Simulation summary

Ba3BiN6 [Pm-3] / r²SCAN, from the Fermi surface / mean plasma frequency: 0.89 eV
tetragonal Ba5SnBr4 [I4/m] / r²SCAN, from the Fermi surface / mean plasma frequency: 2.87 eV
tetragonal Nd2Bi [I4/mmm] / r²SCAN+rVV10, from the Fermi surface / mean plasma frequency: 2.88 eV
MgCdIn2 [I4/mmm] / r²SCAN+rVV10, from the Fermi surface / mean plasma frequency: 9.24 eV
cubic MnAg3 [Pm-3m] / r²SCAN, from the Fermi surface / mean plasma frequency: 6.37 eV
hexagonal Ag3Sn [P63/mmc] / r²SCAN+rVV10, from the Fermi surface / mean plasma frequency: 6.41 eV
tetragonal CsNi2Te2 [I4/mmm] / r²SCAN, from the Fermi surface / mean plasma frequency: 2.99 eV
hexagonal CsGa3F9 [P6/mmm] / r²SCAN, from the Fermi surface / mean plasma frequency: 2.34 eV
tetragonal dimolybdenum nitride / r²SCAN, from the Fermi surface / mean plasma frequency: 5.25 eV
tetragonal Y5Ir3 [P4/ncc] / r²SCAN, from the Fermi surface / mean plasma frequency: 1.55 eV
hexagonal LiSn4 [P-6m2] / r²SCAN, from the Fermi surface / mean plasma frequency: 8.44 eV
tetragonal BiScTe [P4/nmm] / r²SCAN+rVV10, from the Fermi surface / mean plasma frequency: 4.82 eV
orthorhombic ThRu2B2 [Fddd] / r²SCAN, from the Fermi surface / mean plasma frequency: 3.44 eV
Y3Te2Se2 [C2/m] / r²SCAN+rVV10, from the Fermi surface / mean plasma frequency: 3.03 eV
hexagonal TaBeB [P63/mmc] / r²SCAN, from the Fermi surface / mean plasma frequency: 2.89 eV
orthorhombic TiTaCS2 [Pnma] / r²SCAN, from the Fermi surface / mean plasma frequency: 3.79 eV
trigonal ScTa2S6 [P-31m] / r²SCAN+rVV10, from the Fermi surface / mean plasma frequency: 2.47 eV
spinel LiTi2O4 / r²SCAN, from the Fermi surface / mean plasma frequency: 2.22 eV
monoclinic NbNi4P16 [C2/c] / r²SCAN+rVV10, from the Fermi surface / mean plasma frequency: 1.66 eV
rhombohedral ThSc3Ru4 [R-3m] / r²SCAN, from the Fermi surface / mean plasma frequency: 3.90 eV
monoclinic Sr3Ge2N2 [P21/m] / r²SCAN+rVV10, from the Fermi surface / mean plasma frequency: 2.31 eV
orthorhombic LuHf3C4 [Cmmm] / r²SCAN, from the Fermi surface / mean plasma frequency: 5.20 eV
Ni2Si [Pnma] / r²SCAN, from the Fermi surface / mean plasma frequency: 4.38 eV; vs measured: plasma energy = 2.4 eV (optical)
CrB-type YSi [Cmcm] / r²SCAN, from the Fermi surface / mean plasma frequency: 3.83 eV
cubic TiNi3H [Pm-3m] / r²SCAN, from the Fermi surface / mean plasma frequency: 2.71 eV
orthorhombic Ca2YNi [Cmcm] / r²SCAN, from the Fermi surface / mean plasma frequency: 2.82 eV
tetragonal LiCa2N8 [P4/mmm] / r²SCAN, from the Fermi surface / mean plasma frequency: 3.87 eV
trigonal Mg15Ti2O14NF4 [P-3m1] / r²SCAN, from the Fermi surface / mean plasma frequency: 2.05 eV
tetragonal AlSi2 [I41/amd] / r²SCAN, from the Fermi surface / mean plasma frequency: 4.56 eV
beta1-Cu3Al [Fm-3m] / r²SCAN, from the Fermi surface / mean plasma frequency: 9.25 eV
Sc3TiTa [Pnma] / r²SCAN, from the Fermi surface / mean plasma frequency: 1.47 eV
orthorhombic NiNb8PTe8 [Pba2] / r²SCAN+rVV10, from the Fermi surface / mean plasma frequency: 1.82 eV